Calculated properties

| compound | space group | case | functional | remark | result |
|---|---|---|---|---|---|
| solid Co(hfac)2(H2O)2 | - | molecular crystal, space group C2/c, 2 formula units per primitive cell | rev-vdW-DF2 | this method missed its lab check on differences between like compounds; probably too high, as the crystal has no thermal expansion or disorder; the crystal has an imaginary mode; a very soft mode may overstate the entropy and pressure | sublimation entropy at 298 K and 1 bar 306 J/(mol K) |
| In vacancy near the In-terminated InP(001)/Al2O3 interface | - | 0.2 Å into the InP from interface 1, the upper cation-terminated (001) face of InP against Al2O3, at a site bonded to 3 O + 2 P, Fermi level at the VBM of InP, against tetragonal In | HISS | one site in one model; not converged with the cell's size; a hybrid's energy for a metal is a doubtful reference; not checked against measurements | formation energy (charge -3) 7.36 eV |
| HfZrO4 | Pc | W on Hf's site next to interstitial H, net spin 1 μB at charge -2 and 0 μB at charge -3, in a metastable form at charge -2 | HSE06 | - | transition level above valence band (-2/-3) 4.81 eV; transition level below conduction band (-2/-3) 0.81 eV |
| orthorhombic Hf0.5Zr0.5O2 (space group Pbca, antipolar) | - | clamped to the polar phase's (011) plane at +3% biaxial strain, in its own lowest orientation, one quasi-random Hf16Zr16O64 cell | HSE06 on r²SCAN+rVV10 geometries | not checked against measurements | energy relative to the polar Pca21 film 16.8 meV per formula unit |
| aqueous SiF3-NHCH3 + F⁻ reaction (Si–N cleavage, SiCN cluster model) | - | 3 further explicit waters, etchant at 1 mol/L, associative path | ωB97M-V/SMD//B3LYP-D4 | this method missed its lab check; ωB97M-V's Si-N barriers are far below those from measured etch rates | Gibbs energy barrier at 25 °C (largest rise from the reactants or any minimum reached first) 43.7 kJ/mol; log10 of the Eyring rate per bond in s⁻¹ (25 °C, 1 mol/L of etchant) 5.1 |
| a-SiO2 (4.1 F/nm²) | - | intact adsorbed AlCl3, coverage 0.69 per nm² | r²SCAN on r²SCAN+rVV10 geometries | one small patch, and a learned potential made the glass; the surface is metastable, as it has a lower form | shift of the vacuum level by the adsorbate (relative to the adsorbate-free surface) 0.76 eV |
| B4 ZnO | - | Li_i-Ag_Zn associate, charge +1, Cs symmetry, local vibrational mode: the highest of 5 | RPBE at r²SCAN's lattice | its lab check passed, but had no case like this | harmonic wavenumber 684 cm-1 |
| free-standing HfO2 slab (parent phase: polar orthorhombic Pca21, orientation: (010), cation layers: 6) | - | polar axis c, 2×1 cell, bare, doped with 2 Al for Hf and 1 O vacancy per 53 Å² cell, dopants in the outermost cation layer at the face with the higher vacuum level before doping | r²SCAN on r²SCAN+rVV10 geometries | the same calculation in r2SCAN+rVV10 missed its lab check; the doped film is only metastable with the dopants in the middle | segregation energy from the film's middle (negative if favorable) -0.490 eV per Al |
| ZrB2 | P6/mmm | Au on B's site, rich limits set by the pure elements or spontaneous vacancies, ignoring other compounds | optB86b-vdW on r²SCAN geometries | not checked against measurements; may not be converged with the cell's size | solution energy (Zr-rich, Au from bulk Au) 3.27 eV; solution energy (B-rich, Au from bulk Au) 4.85 eV |
| diamond cubic Si | Fd-3m | S on Si's site next to interstitial Ni, charge +1, spin 1/2, about C1 symmetry, nucleus: Si with 4 Si at 2.35 to 2.36 Å, 4.64 Å from the atom with the most spin | DD-PBE0 on HSE06 geometries | the isotropic part lacks core polarization | isotropic ²⁹Si hyperfine coupling a -29.4 MHz; axial ²⁹Si hyperfine coupling b (A∥ = a + 2b) -2.27 MHz |
| the gas-phase reaction Hf(OMe)3(SMe) → Hf(OMe)3 + SMe | - | - | a collision-limit estimate on ωB97M-V//PBE0-D3(BJ) | not checked against measurements | log10 of an upper bound on the high-pressure rate constant in s⁻¹ (200 °C) -21.9; log10 of an upper bound on the high-pressure rate constant in s⁻¹ (300 °C) -14.7; log10 of an upper bound on the high-pressure rate constant in s⁻¹ (400 °C) -9.7 |
| Nb at the Mo(110)/β-Si3N4(0001) coincidence interface | - | one solute atom per 1.05 nm², matched at 15:2 surface cells, rotated by 19.5°, Si3N4 strained by 3.6% and 1.5% | RPBE | the same calculation in r2SCAN missed its lab check; an idealized interface, with no sites tried inside the Si3N4; the fracture surfaces are metastable; the parted face has a broken bond, near which the guest sits; includes a transfer of charge that parted faces wouldn't have | Rice-Wang change in the work of separation per solute atom (negative if embrittling) (solute on the Si3N4 fracture surface) -0.36 eV |
| wurtzite AlN with Li on 8.33% of the cation sites and P on 8.33% of the cation sites | - | stress-free, one quasi-random Al40Li4P4N48 cell, lowest unconstrained path found for polarization reversal in 48 formula units | LDA | not checked against measurements | switching barrier 63.5 meV per formula unit |
| BN | F-43m, #216 | V_N-Mg_B associate, charge -1, spin 1/2, about Cs symmetry | DD-PBE0 on HSE06 geometries | - | net spin on all the B atoms 0.78 electrons; net spin on all the Mg atoms 0.08 electrons; net spin on all the N atoms 0.14 electrons |
| bare 4H-SiC(11-20) | - | C atom (bonded to 3 H and Si; one of 3 alike) of intact adsorbed SiMe3Cl, coverage 0.93 per nm² | r²SCAN on r²SCAN+rVV10 geometries | at best metastable, as a reacted form is lower | Bader charge of C (ground state) -0.71 e; Bader charge of C (with the core hole, counting its charge) -1.42 e; adsorbate's gain of Bader electrons with the core hole (which overstates the charge transfer) 0.11; range of the initial-state C 1s shifts over the like atoms (highest less lowest) 0.30 eV |
| subsurface interstitial C under the Al-terminated γ-TiAl(110) surface | - | indices of the four-atom cell, 1.5 C atoms/nm², most stable site 2.15 to 5 Å deep | rev-vdW-DF2 | - | height of C above the clean surface's top atoms -5.50 Å; distance from C to the nearest Al 2.06 Å; distance from C to the nearest Ti 2.06 Å; Bader charge of C -2.47 e |
| gaseous GaMe2(SMe) | - | name: (methanethiolato)dimethylgallium | G0W0@ωB97X-D3(BJ)//ωB97X-D3(BJ) | not checked against measurements | binding energy of occupied level 2 (counted from the highest, with levels of like energy grouped) 9.7 eV; binding energy of occupied level 3 (counted from the highest, with levels of like energy grouped) 10.2 eV; binding energy of occupied level 4 (counted from the highest, with levels of like energy grouped) 12.2 eV; binding energy of occupied level 5 (counted from the highest, with levels of like energy grouped) 14.0 eV; binding energy of occupied level 6 (counted from the highest, with levels of like energy grouped) 14.9 eV; binding energy of occupied level 7 (counted from the highest, with levels of like energy grouped) 19.8 eV |
| CH3C(CH2)NCHCHN(ads) → CH2C(CH2)NCHCHN(ads) + H(ads) on Al-terminated NiAl(100) | - | - | harmonic transition-state theory on optB88-vdW//rev-vdW-DF2 | the same calculation in rev-vdW-DF2 missed its lab check on barriers | log10 of the forward rate constant in s⁻¹ (200 °C) 1.9; log10 of the forward rate constant in s⁻¹ (300 °C) 3.8; log10 of the forward rate constant in s⁻¹ (400 °C) 5.2; log10 of the backward rate constant in s⁻¹ (300 °C, per site at unit coverages) -0.5 |
| the reaction CH3NH* → CH2NH* + H* on Mo/Si-terminated tetragonal MoSi2(110) | - | - | r²SCAN+rVV10//rev-vdW-DF2 | not checked against measurements | reaction energy (each species adsorbed separately) -0.11 eV |
| amorphous Ga-Zn-O with Ga:Zn = 5:1 | - | O atom (bonded to 3 Ga; 2.99 Å from the defect) (the higher in coupling of 2 such) at interstitial H (charge -1; as H on metal; nearest metals Ga at 1.6 Å, Zn at 1.9 Å, Ga at 3.0 Å, Ga at 3.2 Å and Ga at 3.2 Å) | r2SCAN | such values missed their lab check; a learned potential made the glass; usually not the lowest form at this charge | quadrupole coupling C_Q of ¹⁷O 4.53 MHz; field-gradient asymmetry η 0.69 |
| thermal ALD of Ru on Ru(0001) from Ru(hfac)2(CO)2, then NH3, then H2 | - | doses: 10 Pa for 2 s then 100 Pa for 10 s then 100 Pa for 10 s, with 5 s purges, hfac: hexafluoroacetylacetonate | a mean-field microkinetic model on rev-vdW-DF2 (worse than guessing on published processes) | this model missed its lab check; the model has no sink for the precursor's carbon, so any that stays limits growth; self-limited growth | net Ru growth per cycle (400 °C) 0.94 atoms/nm² |
| cyclo[CH(CH3)CH2CH2CH2CH2] surface species on rhodium (100) | - | - | rev-vdW-DF2 | this method missed its lab check | adsorption energy (negative if bound) -0.78 eV; formation energy (against CH4(g) and H2(g)) 3.22 eV |
| H at an interstitial site in amorphous In-Ge oxide (In:Ge = 5:1 at. ratio) | - | 155-atom sample no. 5 | HISS + transition-state theory with r²SCAN prefactors | a learned potential made the glass; the activation energy is too high, to judge by measurements on In-Ga-Zn oxides | log10 of the defect's diffusivity in cm²/s (charge +1, at 100 °C) -19.1; log10 of the defect's diffusivity in cm²/s (charge +1, at 200 °C) -15.5; log10 of the defect's diffusivity in cm²/s (charge +1, at 300 °C) -13.2; log10 of the defect's diffusivity in cm²/s (charge +1, at 400 °C) -11.5 |
| a bilayer of ZrSSe (S-Zr-Se from the bottom) on ZrS2 in AbC CbA stacking | - | sites lettered from the bottom, anions in capitals, strained to a common lattice | optB86b-vdW | not checked against measurements; sensitive to the choice of valence shells | energy relative to AbC AcB stacking 59.96 meV per unit cell; interlayer spacing between the facing atomic planes 3.448 Å |